Computed values

| crystal | space group | system | method | remark | result | experiment |
|---|---|---|---|---|---|---|
| Ca4NBiSe | Cmcm | neutral Ca vacancy (site 3 of 3), 28-atom cell, from the pure elements | DFT (r2SCAN) | - | E$_{form}$ 4.13 eV | - |
| Ta$_4$FeRh | P4/mcc | (101) face, 7.8 Å film | DFT (PBEsol) | - | calculated band gap E$_g$ 0.00 eV | - |
| RbBeI$_3$ | C2/m | neutral Xe interstitial (Xe$_{\mathrm{i}}$), 30-atom cell | DFT (LDA) | - | calculated max. energy gap near E$_F$ 3.423 eV; calculated energy separation between the highest filled and lowest empty states 3.423 eV | - |
| In$_2$Al$_3$As$_3$Sb$_2$ | Imm2 | Te-on-Sb substitution (TeSb) (next to 4 Al), 1 in 10 | DFT (r2SCAN) | - | unit cell dimension a 4.257 angstrom; unit-cell edge length b 4.289 angstrom; unit-cell parameter c 30.25 angstrom; average nearest-neighbor distance at the 4-coordinate dopant site 2.740 angstrom; per-atom volume change ΔV/V$_0$ 0.495 % | - |
| LaRu$_2$Sb$_2$ | - | (101) film, about 8 Å thick (on the ordered crystal's own axes) | DFT (PBEsol) | - | unit cell dimension a 4.404 angstrom; unit-cell edge length b 11.90 angstrom; mean distance to the closest neighbouring atom 2.608 angstrom; vertical distance between the top and bottom atoms 7.463 angstrom | - |
| 4H-CdBr$_2$ | - | sheet, 1 layer | vdW-DF-cx | - | calculated band gap E$_g$ 3.24 eV | bulk CdBr2 (R-3m): band gap = 4.5 eV |
| YPt$_2$Cu$_2$ | I4/mmm | (100) face, 5.6 Å film | mTASK | doubtful | WF 3.15 eV | - |
| R-phase BiFeO$_3$ | - | Ta-on-Fe substitution (TaFe), 1 in 6 | DD-r2SCANH | - | calculated max. energy gap near E$_F$ 1.668 eV; calculated energy separation between the highest filled and lowest empty states 0.159 eV; net spin magnetisation per cell 3 Bohr magnetons; maximum atom-resolved spin moment 4.001 Bohr magnetons | - |
| monoclinic SSe$_2$TeZn$_4$ | Pm | - | DFT (r2SCAN) | - | mean atomic volume 23.3 Å^3/atom | - |
| BaCaZn | - | (110) film, about 11 Å thick, with La for the outermost Ba | DFT (PBEsol) | - | mean distance to the closest neighbouring atom 3.115 angstrom; vertical distance between the top and bottom atoms 8.410 angstrom; first-neighbor distance from a substitutional site to the film's host atoms 3.073 angstrom | - |
| Ba$_4$SnP | P4/mmm | (101) face, 9.1 Å film | DFT (PBEsol) | - | γ$_{surf}$ 0.36 J m⁻² | - |
| Nb4AsP3 | Cm | - | r2SCAN+SOC | doubtful: the average over energy may be far from the value at the Fermi level itself, and can even change the other way | electronic DOS in a window of about ±0.4 eV centered on the Fermi energy 0.240 states/eV per atom | - |
| Cu$_3$VSTe$_3$ | R3m | - | SCAN | - | hole effective mass (harmonic mean over directions) 0.355 m_e | - |
| TiWSi | Pnma | Mg-on-Ti substitution (MgTi), 1 in 8 | hybrid DFT (HSE06) | - | substitution energy E$_{sub}$ 1.99 eV | - |
| Cs$_2$In$_2$As$_2$O | C2/m | - | MACE-MPA-0 (machine-learned potential) | - | bulk modulus 24 GPa | - |
| Ti$_2$FeAl$_3$ | P6$_3$/mmc | neutral Ti vacancy (VTi), 36-atom cell, from the pure elements | DFT (r2SCAN) | doubtful | E$_{form}$ 3.04 eV | - |
| GaAl4As2Sb3 | I-4m2 | Zn substituting for Ga, 1 in 5 | DFT (r2SCAN) | - | calculated max. energy gap near E$_F$ 1.410 eV; calculated energy separation between the highest filled and lowest empty states 0.000 eV | - |
| Zr$_2$Al$_3$ | P4/m | (110) face, 18.7 Å film | r2SCAN+D3(BJ) | - | electronic DOS in a window of about ±0.2 eV centered on the Fermi energy 0.596 states/eV per atom | - |
| KRuS$_3$ | R-3m | - | PET-OMat-S (machine-learned potential) | - | enthalpy of formation -0.51 eV atom⁻¹ | - |
| TiPd$_2$Au$_4$ | C2/m | (100) face, 4.5 Å film | DFT (PBEsol) | - | calculated band gap E$_g$ 0.00 eV | - |
| IrRh$_2$Co$_4$ | C2/m | (100) face, 12.7 Å film | DFT (r2SCAN) | - | electronic DOS in a window of about ±0.2 eV centered on the Fermi energy 0.960 states/eV per atom; spin polarization P close to the Fermi level -54.30 %; maximum atom-resolved spin moment 2.087 Bohr magnetons | - |
| Zn$_2$Cd$_2$STe$_3$ | Cmm2 | - | PET-OMat-S (machine-learned potential) | - | speed of sound (shear waves, polycrystal) 1.826 km/s; Debye temperature from elastic constants 195.4 K | - |
| Sc$_4$Rh$_2$PtGa | R-3m | Al-on-Ga substitution (AlGa), 1 in 4 | hybrid DFT (HSE06) | - | electronic DOS in a window of about ±0.4 eV centered on the Fermi energy 0.387 states/eV per atom | - |
| Rh$_3$Cu | I4/mmm | neutral Cu-on-Rh antisite defect (CuRh) (site 1 of 2), 32-atom cell | hybrid DFT (HSE06) | - | electronic DOS in a window of about ±0.4 eV centered on the Fermi energy 0.758 states/eV per atom | - |